Simulation summary

At the PBEsol on HSE06 geometries level, interstitial H (charge -1; 4.7 Å into the GaN from the interface at the N face (000-1) of GaN; nearest its centre are H at 0.0 Å, Ga at 1.8 Å and Ga at 1.8 Å) in a stack of GaN capped with Si3N4 on its polar surfaces (remark: atoms' shifts narrowly missed their lab check; one small model of the interface) shows an initial-state ΔBE(Ga 2p) due to the defect (avg. of 2 atoms, 1.8 Å from defect center) of -0.66 eV, an initial-state shift in the 2p binding energy of one gallium atom caused by the defect centered 1.9 Å away of -0.60 eV, a defect-induced N 1s core-level binding energy shift (initial-state approximation, mean of 2 atoms at 2.3 Å from the defect centre, lower-valued of 2 groups there) of -0.54 eV, an initial-state N 1s BE shift due to the defect for the atom with the higher of 2 distinct values 2.3 Å from its center of -0.46 eV, an initial-state ΔBE(N 1s) due to the defect (avg. of 3 atoms, 2.4 Å from defect center) of -0.71 eV and an initial-state shift in the 2p binding energy of one gallium atom caused by the defect centered 2.6 Å away of -0.33 eV.
At the HSE06 + one-dimensional multiphonon theory level, Mn on Ga's site next to interstitial H in wurtzite GaN in P63mc (net spin 4 μB at charge +1 and 5 μB at charge 0) (remark: other routes probably dominate; such values missed their lab check badly, and real capture can be far faster) shows an electron-capture cross section of the +1 charge state at room temperature, direct multiphonon process of 9.6e-20 cm², an electron-capture cross section of the +1 charge state at 150 K, direct multiphonon process of 3.1e-20 cm², an electron-capture cross section of the +1 charge state at 450 K, direct multiphonon process of 4.4e-19 cm², an electron capture coefficient Cn at room temperature by direct multiphonon capture, initial charge state +1 of 2.5e-12 cm³/s and an activation energy of the electron capture cross-section near 300 K, charge state +1 of 0.08 eV.
At the DFT-r2SCAN level, lithium incorporated on the aluminum sublattice in zincblende aluminum monophosphide in F-43m shows a number of singly occupied orbitals in the -1 charge state of 1 and a number of singly occupied orbitals in the -2 charge state of 0.0.
According to HISS, Re on Al's site in wurtzite AlN in P63mc (net spin 1 μB at charge +3 and 2 μB at charge +2) (remark: this method missed its lab check) has an E(+3/+2) - E_VBM of 0.82 eV and an E_CBM - E(+3/+2) of 5.80 eV.
At the r2SCAN+rVV10 level, the band of the O-H stretch of weakly hydrogen-bonded OH bonded to Si (the lower in wavenumber of 2 such; one mode per cell) at the reacting site before the step O-H* + BCl3 → O-BCl2* + HCl on (101) surface of α-cristobalite SiO2 with 4.9 Q³ silanols/nm² (1.6 nm² surface cell) (remark: such values missed their lab check in r2SCAN+rVV10) shows a band position (harmonic approximation) of 3697 cm^-1 and a vibrational wavenumber in the harmonic approximation with hydrogen exchanged for deuterium of 2693 cm^-1.
At the rev-vdW-DF2 level, the reaction COOH* → CO* + OH* on Si-terminated HfSi(210) (axes b < c < a) (remark: not checked against measurements) shows a reaction energy at infinite separation of the adsorbed species of -1.02 eV.
According to PBEsol with a finer k-mesh on r2SCAN+rVV10 geometries, the W/o-Hf0.5Zr0.5O2/W stack in short circuit ((001)-oriented Pca2_1 film, (110)-oriented metal) (up-polarized monodomain film of 8 cation planes, chemically ordered, abrupt contacts, mismatch taken up by straining the bcc W, cubic fluorite as the zero of P, top contact with a complete Al layer replacing the outermost cations and 1/2 O missing per cation replaced) (remark: the same calculation in HSE06 missed its lab check) has an electron barrier height for polarization directed toward the interface of 1.43 eV.
According to r2SCAN on HSE06 geometries, an oxygen vacancy defect paired with scandium incorporated on the zirconium sublattice in monoclinic zirconium(IV) oxide (charge 0, spin 1/2, on the O site with 3 Zr at a mean 2.09 Å, about C1 symmetry, nucleus: O with 4 Zr at 2.11 to 2.28 Å, 4.97 Å from the atom with the most spin) (remark: the sign means little, as η is near 1) has a ¹⁷O quadrupole coupling constant of -0.67 MHz.
At the DFT-HSE06 level, silicon incorporated on the hafnium sublattice paired with fluorine incorporated on the oxygen sublattice in monoclinic hafnium(IV) oxide (charge 0, spin 1/2, on the O site with 3 Hf at a mean 2.08 Å, about C1 symmetry, nucleus: Hf with 7 O at 2.03 to 2.24 Å, 3.48 Å from the atom with the most spin) shows an atomic spin population (Voronoi partitioning) of 0.006 electrons and a d-projected spin magnetization within the atom's PAW sphere of 0.005 electrons.
At the r2SCAN+rVV10 level, the etch step ClF(g) → Cl (on the site's neighbour Si and a further Si) + F (on the site's own Si), with the surface's Si-Si parted, and Si-Cl formed (the first reaction of ClF near the Si-Si dimer bond of (*Si)2(*SiCl)SiCl) on Cl-terminated Si(100)-(2×1) (one Cl per dimer atom) (cell area 1.18 nm²) (remark: a state is metallic, and so sensitive to the k-mesh) shows a scissile F–Cl bond length in the transition structure of 1.94 angstrom and a lower bound on the imaginary frequency of the transition state of 264 cm^-1.
At the r2SCAN+rVV10 level, cubic zinc-blende Zn0.67Mg0.33O with 8.33% of the cations substituted by Ca (cell and ions relaxed to zero stress, single Zn28Mg16Ca4O48 SQS cell) shows a Bader charge of Zn (average) of 1.26 e, a Bader charge of Mg (average) of 1.73 e, a Bader charge of Ca (average) of 1.52 e and a Bader charge of O (average) of -1.44 e.
At the HSE06 on r2SCAN geometries level, P-doped ZnSe (F-43m, 6.25% of Se sites substituted, 1.4×10²¹ cm⁻³) (regularly spaced neutral dopants, constrained to the pristine r2SCAN cell, no SO coupling) (remark: not checked against measurements) shows a rigid-band EV − EF of the undoped host at the same hole density of 0.231 eV and a DOS(EF) of the pristine host under equivalent rigid-band hole doping of 9.2e+21 per eV per cm³.
According to DFT-HSE06, Mg on Si's site next to Ti on Si's site in 4H-SiC in P63mc (in its lowest form at each charge) (remark: not checked against measurements) has a change in defect formation energy at -1.5% volumetric strain under hydrostatic deformation, charge state -1, Fermi level at the VBM of 283 meV, a change in defect formation energy at +1.5% volumetric strain under hydrostatic deformation, charge state -1, Fermi level at the VBM of -280 meV, a formation energy at -2% (001) biaxial strain relative to the unstrained crystal, charge state -1, Fermi level at the valence band maximum of 548 meV, a formation energy at +2% (001) biaxial strain relative to the unstrained crystal, charge state -1, Fermi level at the valence band maximum of -802 meV, a formation enthalpy change of the defect in charge state -1 with uniaxial loading along [100] to -1% strain, preferred orientation, Fermi energy at the valence-band edge of 22 meV and a formation enthalpy change of the defect in charge state -1 with uniaxial loading along [100] to +1% strain, preferred orientation, Fermi energy at the valence-band edge of -222 meV.
According to transition-state theory on r2SCAN+rVV10, the reaction InCl3(g) → InCl2* + Cl* (dissociative adsorption; the two halves go to neighbouring atoms of two dimers in one row) at whichever two nearby dimer atoms give the lowest path (bare Ge and bare Ge) on clean Ge(001) 2×1 (2.56 nm² supercell) (remark: this method missed its lab check on barriers; a lower path may exist; a state with two lone dangling bonds may have a lower, spin-polarized form; the saddle may be that of another motion) has a base-10 logarithm of the rate constant (s⁻¹) at 300 °C, with the adsorbed state as the initial state of 8.6, a base-10 logarithm of the rate constant (s⁻¹) at 400 °C, with the adsorbed state as the initial state of 9.3 and a base-10 logarithm of the rate constant (s⁻¹) at 500 °C, with the adsorbed state as the initial state of 9.7.
At the HSE06-D3(BJ)//r2SCAN+rVV10 level, the etch step *Ga + *SbH2 + HBr(g) → *Ga-Br + SbH3(g) (HBr turning SbH2 into SbH3; once the site has reacted with 2 HBr) on bare (110)-oriented GaSb substrate (cell area 1.58 nm²) (remark: not checked against measurements; a better way to the gas may need less) shows an energy required to desorb the volatile reaction product of 1.12 eV.
According to r2SCAN with semicore states, an O atom (bonded to 2 In and 2 Zn at 1.95 to 2.35 Å) in non-crystalline In-Zn oxide of metal composition In:Zn = 1:1 (defect-free, melt-quenched sample 6) (remark: such values missed their lab check; a learned potential made the glass) has a ¹⁷O NMR quadrupolar coupling parameter C_Q of -1.64 MHz.